DFT results

LaYAgAu (space group Amm2) was studied in r²SCAN, where its interband ε2 (3 eV) equals 6.7 and its interband ε2 (5 eV) equals 5.4.